Computed values

Au on Pd(100) at +2% strain, at 280 K and 0.001 ML/s by VASP (PBE) → activation energy for terrace diffusion 0.644 eV, barrier for diffusion down a step 0.518 eV, log10(island count per cm2) 12.83, seed-layer fraction not covered at 1 monolayers 2.77 %, share of atoms swapped into the seed layer 0.0 %
palladium deposited at 0.5 monolayers per second on the (100) face of palladium at 400 K and −2% strain by VASP (PBE) → activation energy for terrace diffusion 0.698 eV, barrier for diffusion down a step 0.877 eV, log10(island count per cm2) 12.79, seed-layer fraction not covered at 1 monolayers 30.7 %, share of atoms swapped into the seed layer 0.0 %